Calculated properties

## lithium indium sulfide (LiInS₂) [P-4m2, no. 115]
r2SCAN results
electron effective mass: 0.25 electron masses

## cesium rubidium sulfide (Cs₃Rb₅S₄) [Pm, no. 6]
PBEsol results
electron effective mass: 0.30 electron masses

## gallium aluminum arsenide (Ga₂AlAs₃) [Cmc2₁, no. 36]
r2SCAN results
electron effective mass: 0.12 electron masses

## Au2SiS3 [Cmc21]
PBEsol results
electron effective mass: 0.40 electron masses

## cesium zinc thallium fluoride (CsZnTlF₄) [I4mm, no. 107]
r2SCAN results
electron effective mass: 0.60 electron masses

## cesium rubidium magnesium iodide (CsRb₂MgI₅) [Immm, no. 71]
r2SCAN+D3(BJ)-ATM results
remark: doubtful
electron effective mass: 0.44 electron masses

## Rb2NaAgTiSe4 [C222]
r2SCAN+D3(BJ) results
electron effective mass: 1.35 electron masses

## Cs₃NbSe₃Te [R3m, no. 160]
r2SCAN+D3(BJ) results
electron effective mass: 1.18 electron masses

## PCl3 [P-1]
r2SCAN+D3(BJ) results
electron effective mass: 0.99 electron masses

## BiSbS₂O₂ [Cmcm, no. 63]
r2SCAN results
electron effective mass: 0.37 electron masses

## CdZn3Se3Te [Pmm2]
revTPSS results
electron effective mass: 0.09 electron masses

## lithium aluminum iodide (LiAlI₄) [I-4, no. 82]
vdW-DF-cx results
electron effective mass: 0.89 electron masses

## rubidium magnesium mercury fluoride (Rb₂MgHgF₆) [Fm-3m, no. 225]
mBEEF results
electron effective mass: 0.68 electron masses

## barium hafnium titanium oxide (Ba₃HfTi₂O₉) [P-3m1, no. 164]
vdW-DF3-opt2 results
electron effective mass: 0.63 electron masses

## AgCaAsS₄ [I-4, no. 82]
r2SCAN results
electron effective mass: 0.37 electron masses

## barium lead iodide (BaPb₂I₆) [R-3m, no. 166]
optB88-vdW results
electron effective mass: 0.39 electron masses